Simulation summary

1. initially clean Ge(100)-p(2×2) (asymmetric dimers) with 0.8 HCl/nm² added, recoil ejection of Cl from the surface, Cl knocked outward at 0° to the surface normal, no atom higher, 1 Cl-Ge bond to the substrate, 1.28 nm² supercell at 0 K: r2SCAN molecular dynamics (remark: this method missed its lab check on differences between elements' cohesive energies; from the kinematics of one elastic head-on hit from behind, so not a sputtering threshold) minimum He ion energy to give the threshold recoil 10.8 eV, minimum Ne ion energy to give the threshold recoil 4.25 eV, minimum Ar ion energy to give the threshold recoil 3.94 eV, minimum Kr ion energy to give the threshold recoil 4.70 eV, minimum Xe ion energy to give the threshold recoil 5.86 eV, minimum electron energy to give the threshold recoil 59.9 keV
2. β-Si3N4 (0001) face with 6.0 F/nm² plus 6.0 NH/nm², recoil ejection of H from the surface, kick 25° from the outward normal at a random open azimuth to the H atom, which has 1 H-N bond to the surface and lies 0.45 Å below the highest atom, 1.50 nm² cell at 0 K: r2SCAN molecular dynamics (remark: not checked against measurements; from the kinematics of one elastic head-on hit from behind, so not a sputtering threshold) minimum He ion energy to give the threshold recoil 8.86 eV, minimum Ne ion energy to give the threshold recoil 31.4 eV, minimum Ar ion energy to give the threshold recoil 59.3 eV, minimum Kr ion energy to give the threshold recoil 121 eV, minimum Xe ion energy to give the threshold recoil 188 eV, minimum electron energy to give the threshold recoil 2.61 keV
3. α-cristobalite SiO2(101) with 4.9 Si–H per nm², recoil ejection of Si from the surface, Si sitting 2.36 Å below the top atom, 4-fold coordinated to substrate O, kicked straight out along the normal, lateral cell area 1.63 nm², 0 K: r2SCAN molecular dynamics (remark: not checked against measurements; it passes close to another atom; from the kinematics of one elastic head-on hit from behind, so not a sputtering threshold) minimum He ion energy to give the threshold recoil 67.8 eV, minimum Ne ion energy to give the threshold recoil 30.4 eV, minimum Ar ion energy to give the threshold recoil 30.5 eV, minimum Kr ion energy to give the threshold recoil 39.4 eV, minimum Xe ion energy to give the threshold recoil 51.0 eV, minimum electron energy to give the threshold recoil 294 keV
4. monolayer of MoS2 with S replaced by O at 0.7 per nm², recoil ejection of Mo from the surface, Mo kicked along the outward surface normal, bonded by 5 Mo-S and 1 Mo-O bonds, 1.63 Å beneath the topmost atom, 1.40 nm² supercell, T = 0 K: r2SCAN molecular dynamics (remark: not checked against measurements; it probably has to squeeze past another atom; from the kinematics of one elastic head-on hit from behind, so not a sputtering threshold) minimum He ion energy to give the threshold recoil 142 eV, minimum Ne ion energy to give the threshold recoil 38.0 eV, minimum Ar ion energy to give the threshold recoil 26.3 eV, minimum Kr ion energy to give the threshold recoil 21.9 eV, minimum Xe ion energy to give the threshold recoil 22.4 eV, minimum electron energy to give the threshold recoil 601 keV